First-principles data

chalcopyrite AgGaS₂ (I4̄2d) was studied in BEEF-vdW, where its lattice parameter along the a axis equals 5.866 angstrom and its c equals 10.566 angstrom. Experimentally, AgGaS2 (I-42d) has a = 5.755, c = 10.28 Å (chalcopyrite, 298 K).